Simulation summary

Task: estimate the PET-OMat-S (machine-learned potential) result for the Nb-W-Al compound NbWAl in Imma.
Answer: bulk modulus 187 GPa

Q: What does PBEsol give for strontium beryllium nitride (SrBe2N2) in I4/mcm?
A: The bulk modulus is 110 GPa.

Task: estimate the r²SCAN result for C4Si3W in Amm2 (-4.5% biaxial strain in the (001) plane, other dimensions held).
Answer: lowest optical phonon at the zone centre (negative if imaginary) 136.2 cm⁻¹

Task: estimate the LAK result for cadmium lithium vanadium oxide (CdLiVO4) in Cmcm (at 5 GPa).
Answer: calculated band gap 3.5 eV

Task: estimate the PBEsol result for LiCO3 in R-3c.
Answer: reflectance at 589 nm 16.24 %, refractive index at 589 nm 2.038, extinction coefficient at 589 nm 0.709, refractive index at 193 nm 1.841 and extinction coefficient at 193 nm 0.023

Task: estimate the r²SCAN result for FSeY in P-6m2.
Answer: energy of formation -3.2 eV/atom

Task: estimate the r²SCAN result for ordered ZnTe0.75Se0.25 in P-43m.
Answer: hole mass (harmonic mean over directions) 0.234 m_e, highest zone-centre vibration of the computed cell 185.7 cm⁻¹ and energy of mixing from ZnTe and ZnSe in the F-43m structure 18.11 meV/atom

Q: What does PET-OMAD-S+D3(BJ) (machine-learned potential) give for magnesium cadmium zinc telluride (Mg2CdZnTe4) in Amm2?
A: The volume is 31 Å³/atom.

Task: estimate the optB88-vdW result for lanthanum rhodium phosphide (LaRhP) in I41md (-2.4% uniaxial strain along [110]).
Answer: density of states within about 0.2 eV of the Fermi level 0.540 states/eV per atom, energy relative to the unstrained cell 4.228 meV/atom and uniaxial stress, positive in tension -2.827 GPa

Q: What does r2SCAN+SOC give for cadmium lanthanum sulfide (Cd2LaS3) in P-3m1?
A: The density of states within about 0.2 eV of the Fermi level is 0.403 states/eV per atom.

Q: What does LDA give for O5Sb2Sr2 in C2/m (remark: doubtful: it relaxed to a cell whose proportions differ from the given one's by over 8%)?
A: The bulk modulus is 70 GPa.

Task: estimate the PBEsol result for RhNiMgIn in Pmmm.
Answer: calculated band gap 0.0 eV